First-principles data

## NiIrGe2Si2 in R-3m, No. 166, Al_Ge, 1-in-8 replacement
SevenNet-0 (machine-learned potential) results
substitution energy: -0.93 eV

## HfSr2S4 in Pbam, No. 55, Te_S (next to 2 Hf), 1-in-16 replacement
AM05 results
remark: doubtful: it includes the strain energy of another functional's geometry
substitution energy: 1.02 eV

## Hg6SeTe5 in P2, No. 3, As_Te (site 1 of 3), 1-in-10 replacement
HSE06 hybrid DFT results
remark: doubtful: it includes the strain energy of another functional's geometry
substitution energy: 1.39 eV

## In2SrP2 in R-3m, No. 166, Cd_In, 1-in-14 replacement
HSE06 hybrid DFT results
remark: doubtful
substitution energy: 0.72 eV

## PtScY in P31m, No. 157, Hf_Y, 1-in-9 replacement
HSE06 hybrid DFT results
substitution energy: 0.51 eV

## Al5Mo in R-3c, No. 167, Hg_Al (next to 9 Al and 3 Mo), 1-in-40 replacement
GAM results
substitution energy: 2.17 eV

## MnMg2O3 in Immm, No. 71, Au_Mn, 1-in-6 replacement
HSE06 hybrid DFT results
remark: doubtful: it includes the strain energy of another functional's geometry
substitution energy: 5.53 eV

## Ag4Pt3 in R3, No. 146, Au_Ag (site 1 of 2), 1-in-16 replacement
WC results
remark: doubtful: it includes the strain energy of another functional's geometry
substitution energy: -0.05 eV

## cubic FeBaO3 in Pm-3m, No. 221, Lu_Ba, 1-in-8 replacement
HSE06 hybrid DFT results
remark: doubtful: it includes the strain energy of another functional's geometry
substitution energy: -2.60 eV

## Zn3STe2 in C222, Ag substituting for Zn (next to 4 Te), 1 in 12
r2SCAN+D3(BJ) results
remark: doubtful: it includes the strain energy of another functional's geometry
substitution energy: 1.24 eV

## MnSc2S4 in I4_1/amd, No. 141, Y_Sc, 1-in-8 replacement
r2SCAN meta-GGA results
remark: not the ground state
substitution energy: -0.31 eV

## B1 ZnO, Pt_Zn, 1-in-27 replacement
SevenNet-0 (machine-learned potential) results
substitution energy: 3.47 eV

## CdPb6Te7 in I4/mmm, No. 139, Ag_Pb (site 2 of 3), 1-in-12 replacement
DFT (PBEsol) results
substitution energy: 1.43 eV

## BaMg2Si2 in I4/mmm, Li substituting for Mg, 1 in 10
DFT (PBEsol) results
substitution energy: -0.03 eV

## CrTi2Ge2 in P4/mbm, W substituting for Ti, 1 in 12
r2SCAN+SOC results
remark: doubtful: it includes the strain energy of another functional's geometry
substitution energy: 2.00 eV

## Mg3Cd3S2Te4 in P1, Sb substituting for Te (site 3 of 4), 1 in 12
SOGGA results
remark: doubtful: it includes the strain energy of another functional's geometry
substitution energy: 1.78 eV

## cubic V3Si, Ni_V, 1-in-24 replacement
PET-OMat-S (machine-learned potential) results
substitution energy: 0.23 eV

## TiSnS4 in Pnc2, In substituting for Sn, 1 in 4
r2SCAN meta-GGA results
substitution energy: 0.00 eV

## ilmenite-type ZnGeO3, Te_Zn, 1-in-8 replacement
DFT-LDA results
remark: doubtful: it includes the strain energy of another functional's geometry
substitution energy: 5.48 eV

## 2H-NbSe2 in P63/mmc, O substituting for Se, 1 in 16
TM results
remark: doubtful: it includes the strain energy of another functional's geometry
substitution energy: -1.87 eV

## NbSi2C3 in Cm, No. 8, B_C (next to 2 Nb and 2 Si), 1-in-15 replacement
r2SCAN meta-GGA results
substitution energy: 0.53 eV

## Co2AgS4 in I41/amd, Pb substituting for Ag, 1 in 4
r2SCAN meta-GGA results
substitution energy: -0.18 eV

## Bi3GaO6 in P21/c, N substituting for O (site 2 of 3), 1 in 24
DFT-LDA results
remark: doubtful: it includes the strain energy of another functional's geometry
substitution energy: 4.25 eV

## Al2Cu2S3Se in C2, No. 5, Co_Cu, 1-in-8 replacement
HSE06 hybrid DFT results
substitution energy: -0.01 eV

## Sc3InAl3N7 in Cm, Pb substituting for Sc (site 3 of 3), 1 in 9
MACE-MPA-0 (machine-learned potential) results
substitution energy: 6.65 eV

## ZrY5N6 in C2/m, No. 12, C_N (site 1 of 2), 1-in-18 replacement
SevenNet-0 (machine-learned potential) results
substitution energy: 2.46 eV

## HfGeO4 in P-42_1m, No. 113, Ga_Ge, 1-in-4 replacement
r2SCAN meta-GGA results
substitution energy: 1.10 eV

## AlLa3BeS7 in P6_3, No. 173, Sn_Al, 1-in-4 replacement
AM05 results
remark: doubtful: it includes the strain energy of another functional's geometry
substitution energy: 2.67 eV

## MnO in R-3m, No. 166, Ag_Mn, (0001)-oriented, in-plane biaxial strain of -3.6%, 1 of 14 sites doped
DFT-LDA results
remark: doubtful: it includes the strain energy of another functional's geometry
substitution energy: 1.70 eV

## InCuS2 in R3m, No. 160, Cl_S (next to 1 Cu and 3 In), 1-in-14 replacement
DFT (PBEsol) results
substitution energy: 0.98 eV

## Pt3Al in Pm-3m, Cd substituting for Al, 1 in 8
DFT (PBEsol) results
substitution energy: 2.19 eV

## Mo4S4Se3Te in P1, I substituting for S (site 1 of 4), 1 in 8
DFT-LDA results
remark: doubtful: it includes the strain energy of another functional's geometry
substitution energy: 1.63 eV